Simulation summary

CdSnYb (space group P-62m, #189), (10-10) facet, 6.5-Å-thick slab by hybrid DFT (HSE06) -> density of states within about 0.2 eV of the Fermi energy 0.613 states/eV per atom
AuIn2Pd (space group Fm-3m, #225), (110) facet, 11.7-Å-thick slab by hybrid DFT (HSE06) (remark: doubtful) -> density of states within about 0.2 eV of the Fermi energy 0.260 states/eV per atom
Mn2SiW (space group Fm-3m, #225), (110) facet, 6.1-Å-thick slab by DFT (r2SCAN) -> density of states within about 0.2 eV of the Fermi energy 0.555 states/eV per atom, spin polarization near E_F -59.15 %, largest atomic spin magnetic moment 2.641 μ_B
GaIr2Ta (space group I4/mmm, #139) by rMS-RPBEl -> density of states within about 0.2 eV of the Fermi energy 0.250 states/eV per atom, ⟨v_F⟩ 4.158 10⁵ m/s
MnTa2 (space group I4/mmm, #139), (001) facet, 14.5-Å-thick slab by MS-B86bl -> density of states within about 0.2 eV of the Fermi energy 0.720 states/eV per atom
Au2Sn2Sr (space group P21/m, #11) by rMGGAC (remark: doubtful) -> density of states within about 0.2 eV of the Fermi energy 0.448 states/eV per atom
MoNi2Ru2 (space group I4mm, #107), (110) facet, 7.4-Å-thick slab by DFT (r2SCAN) -> density of states within about 0.2 eV of the Fermi energy 1.373 states/eV per atom
Nb2Ru, (001) film, about 10 Å thick, with vanadium in place of the outermost niobium by MS0 -> density of states within about 0.2 eV of the Fermi energy 0.723 states/eV per atom, spin polarization near E_F 47.43 %, largest atomic spin magnetic moment 2.188 μ_B
Au2Y3Zn (space group P4/mmm, #123), (110) facet, 10.1-Å-thick slab by DFT (r2SCAN) -> density of states within about 0.2 eV of the Fermi energy 0.712 states/eV per atom
LaPtAuGa2 (space group P4/nmm) by DFT (LDA) (remark: doubtful) -> density of states within about 0.2 eV of the Fermi energy 0.551 states/eV per atom
InS2Te (space group R-3m, #166), (11-20) facet, 13.2-Å-thick slab by TM -> density of states within about 0.2 eV of the Fermi energy 0.264 states/eV per atom
Ca2InPd (space group P4/mmm, #123), (110) facet, 5.0-Å-thick slab by DFT (LDA) -> density of states within about 0.2 eV of the Fermi energy 0.522 states/eV per atom